Calculated properties

| compound | case | method | remark | adsorption energy with surface reaction, referenced to the gas-phase molecule (exothermic negative) [eV] |
|---|---|---|---|---|
| COS adsorbed on the clean RuAl(110) surface | coverage 1.00 per nm², reacted: split into CO (on Ru) and S (on Al and Ru), 1 S-C bond opened | rev-vdW-DF2 | the same calculation in r2SCAN+rVV10 missed its lab check; other products may be lower | -3.95 |
| SO<sub>2</sub> on a Si(100)-(2×1) slab whose dimers each hold one OH and one H, with all OH on the same side of the row | coverage 0.85 per nm², reacted: 2 of its O on 1 Si, inserted into a surface bond, and in the surface 1 Si-Si bond opened | ωB97M-V//r²SCAN+rVV10 | not checked against measurements; other products may be lower | -2.06 |
| MoOCl<sub>4</sub> adsorbed on the clean Cu<sub>2</sub>O(111) surface | coverage 0.81 per nm², reacted: split into MoOCl3 (on Cu and O) and Cl (on Cu), 1 Mo-Cl bond opened | rev-vdW-DF2//r²SCAN+rVV10 | not checked against measurements; the surface is metastable, as it has a lower form; other products may be lower | -3.77 |
| H<sub>2</sub>/β-Ga<sub>2</sub>O<sub>3</sub>(010) (clean surface) | coverage 0.73 per nm², reacted: split into H (on Ga) and H (on O), 1 H-H bond opened | HSE06-D3//r²SCAN+rVV10 | the surface is metastable, as it has a lower form; other products may be lower | -1.10 |
| H<sub>2</sub>S on an unpassivated Si<sub>0.5</sub>Ge<sub>0.5</sub>(100) film surface, buckled dimers, primitive (2×2) reconstruction | coverage 0.82 per nm², reacted: split into SH (on Si) and H (on Ge), 1 S-H bond opened | HSE06-D3//r²SCAN+rVV10 | the same calculation in r2SCAN+rVV10 missed its lab check; one random arrangement of the alloy; other products may be lower | -2.18 |
| SiCl<sub>4</sub> adsorbate on a bare hexagonal La<sub>2</sub>O<sub>3</sub>(0001) slab | coverage 0.83 per nm², reacted: split into SiCl3 (on La and O) and Cl (on La), 1 Si-Cl bond opened | RPBE-D3//r²SCAN+rVV10 | not checked against measurements; other products may be lower | -2.17 |
| BuPO3H2 adsorbed on dried amorphous SiO2, with strained, exposed Si and 1.4 free OH per nm² | coverage 0.69 per nm², reacted: split into C4H10PO3 (on Si) and H (on O), 1 O-H bond opened | r²SCAN+rVV10 | this method missed its lab check; one small patch, and a learned potential made the glass; the surface is metastable, as it has a lower form; other products may be lower | -3.52 |
| F<sub>2</sub> adsorption complex on OH-covered amorphous InGaZnO<sub>4</sub>, with 6.9 OH groups/nm² | coverage 0.86 per nm², reacted: split into F (on Ga and Zn) and F (on Ga), 1 F-F bond opened | RPBE-D3//r²SCAN+rVV10 | not checked against measurements; one small patch, and a learned potential made the glass; the surface is metastable, as it has a lower form | -3.23 |
| SiH<sub>2</sub>I<sub>2</sub> adsorbed at the hydroxylated (001) surface of anatase TiO<sub>2</sub>, with a terminal OH density of 4.7 nm⁻² | coverage 0.78 per nm², reacted: split into SiH2I (on O) and I (on Ti), 1 I-Si bond opened | ωB97M-V//r²SCAN+rVV10 | not checked against measurements; the real surface's reconstruction is left out; other products may be lower | -1.29 |
| Al(NMe2)3 adsorbed on amorphous Al2O3 with 7.2 OH per nm² | coverage 0.90 per nm², reacted: AlC6H19N3 (with H from the surface, on Al and O) | r²SCAN+rVV10 | not checked against measurements; one small patch, and a learned potential made the glass; counts from the monomer, though the vapour can be largely dimers; the surface is metastable, as it has a lower form; other products may be lower | -3.39 |
| HCl adsorbed on bare monoclinic HfO2(-111) | coverage 0.76 per nm², reacted: split into Cl (on Hf) and H (on O), 1 Cl-H bond opened | ωB97M-V//r²SCAN+rVV10 | not checked against measurements | -2.29 |
| NH3 adsorbed on zinc-blende ZnS(110), with one H2S for each top Zn, a third of them split into SH and H | coverage 0.82 per nm², reacted: NH4 (with H from the surface, unbound) | HSE06-D3//r²SCAN+rVV10 | not checked against measurements; the surface is metastable, as it has a lower form; other products may be lower | -0.97 |
| H2S adsorbed on W(110), with half a layer of O in threefold hollows (2×1) | coverage 0.88 per nm², reacted: split into SH (on W) and H (on W), 1 S-H bond opened | vdW-DF2 | not checked against measurements; other products may be lower | -1.26 |
| H<sub>2</sub>S/β-Mo<sub>2</sub>N(001) (clean surface) | coverage 0.69 per nm², reacted: split into S (on Mo) and 2 × H (on Mo), 2 S-H bonds opened | vdW-DF2 | the same calculation in r2SCAN+rVV10 missed its lab check; the surface is metastable, as it has a lower form; other products may be lower | -2.66 |
| SnCl4 adsorbed on bare Cu(111) | coverage 1.14 per nm², reacted: split into SnCl2 (on Cu) and 2 × Cl (on Cu), 2 Sn-Cl bonds opened | r²SCAN+rVV10 | this method missed its lab check | -3.73 |
| SiCl<sub>4</sub> adsorbed on the clean GaAs(110) surface | coverage 0.74 per nm², reacted: split into SiCl3 (on As) and Cl (on Ga), 1 Si-Cl bond opened | HSE06-D3//r²SCAN+rVV10 | the same calculation in r2SCAN+rVV10 missed its lab check; other products may be lower | -1.60 |
| TiCl4 adsorbed on bare rutile GeO2(110) | coverage 0.93 per nm², reacted: split into TiCl3 (on Ge and O) and Cl (on Ge), 1 Ti-Cl bond opened | HSE06-D3//r²SCAN+rVV10 | not checked against measurements; depends on the slab's thickness; other products may be lower | -2.23 |
| InMe3 adsorbed on Ru(0001), with a quarter layer of O in hcp hollows (2×2) | coverage 0.99 per nm², reacted: split into InCH3 (on Ru) and 2 × CH3 (on Ru), 2 In-C bonds opened | r²SCAN+rVV10 | not checked against measurements; other products may be lower | -2.93 |
| HF adsorbed on hydroxylated wurtzite ZnO(0001), with 5.6 bridging OH per nm² | coverage 0.92 per nm², reacted: split into F (on Zn) and H (on O), 1 F-H bond opened | ωB97M-V//r²SCAN+rVV10 | not checked against measurements; the slab has an unscreened polarization field; other products may be lower | -1.60 |
| SOCl<sub>2</sub> adsorbate on the clean (110) surface of molybdenum | coverage 0.89 per nm², reacted: split into S (on Mo), O (on Mo) and 2 × Cl (on Mo), 1 S-O and 2 S-Cl bonds opened | vdW-DF2 | the same calculation in r2SCAN+rVV10 missed its lab check | -10.36 |
| O<sub>3</sub> on Ge(100)-(2×1) with each dimer atom capped by a single H | coverage 0.78 per nm², reacted: O3H (with H from the surface, on Ge) | RPBE-D3//r²SCAN+rVV10 | not checked against measurements; other products may be lower | -2.36 |
| HF/β-Si<sub>3</sub>N<sub>4</sub>(10-10) (clean surface) | coverage 0.76 per nm², reacted: split into F (on Si) and H (on N), 1 F-H bond opened | RPBE-D3//r²SCAN+rVV10 | not checked against measurements; other products may be lower | -4.27 |
| HCl adsorbed on fluorinated bixbyite In<sub>2</sub>O<sub>3</sub>(111) with 10.1 F per nm² | coverage 0.56 per nm², reacted: split into Cl (on In) and H (on F), 1 Cl-H bond opened | RPBE-D3//r²SCAN+rVV10 | not checked against measurements; one of several forms of this termination; other products may be lower | -0.80 |
| SiCl<sub>4</sub> on hydroxyl-covered monoclinic ZrO<sub>2</sub> (-111) with μ1-OH, bridging OH and H<sub>2</sub>O densities of 2.3, 2.3 and 2.3 nm⁻², respectively | coverage 0.75 per nm², reacted: split into SiCl3 (on O) and Cl (on Zr), 1 Si-Cl bond opened | RPBE-D3//r²SCAN+rVV10 | not checked against measurements; other products may be lower | -1.99 |
| TiCl<sub>4</sub> on the unpassivated (111) face of bixbyite-phase Y<sub>2</sub>O<sub>3</sub> | coverage 0.52 per nm², reacted: split into TiCl3 (on O) and Cl (on Y), 1 Ti-Cl bond opened | HSE06-D3//r²SCAN+rVV10 | not checked against measurements; other products may be lower | -4.18 |
| SiMe3F adsorbed on bare C54-TiSi2(001) | coverage 0.64 per nm², reacted: split into SiC3H9 (on Si and Ti) and F (on Ti), 1 Si-F bond opened | optB88-vdW | not checked against measurements; the thin slab distorts; the surface is metastable, as it has a lower form; other products may be lower | -1.39 |
| SiH<sub>4</sub> adsorbate on the clean (111) surface of palladium | coverage 0.95 per nm², reacted: split into SiH (on Pd) and 3 × H (on Pd), 3 Si-H bonds opened | RPBE | the same calculation in r2SCAN+rVV10 missed its lab check | -2.45 |
| HF adsorbed on bare 4H-SiC(11-20) | coverage 0.93 per nm², reacted: split into F (on Si) and H (on C), 1 F-H bond opened | RPBE-D3//r²SCAN+rVV10 | the same calculation in r2SCAN+rVV10 missed its lab check | -3.48 |
| HfI<sub>4</sub> on bare alpha-MoO<sub>3</sub>(010) | coverage 0.77 per nm², reacted: its Hf on 2 O, 1 of its I on 1 O, rearranged, and in the adsorbate 1 I-I bond formed | r²SCAN+rVV10 | not checked against measurements; electrons probably enter the slab's conduction band, so it's sensitive to the cell and method; other products may be lower | -0.67 |
| HCOOH on Co(0001) with every fcc hollow filled by H | coverage 1.19 per nm², reacted: CH3O2 (with H from the surface, on Co) | rev-vdW-DF2 | not checked against measurements; other products may be lower | 0.00 |
| HfCl<sub>4</sub> on GaN(10-10) (F on every top Ga, H on every top N, one each) | coverage 1.01 per nm², reacted: HfFCl4 (with F from the surface, on F and Ga) | HSE06-D3//r²SCAN+rVV10 | not checked against measurements; other products may be lower | -1.83 |
| HCl adsorbate on the clean (111) surface of iridium | coverage 0.98 per nm², reacted: split into Cl (on Ir) and H (on Ir), 1 Cl-H bond opened | rev-vdW-DF2 | the same calculation in r2SCAN+rVV10 missed its lab check; other products may be lower | -1.29 |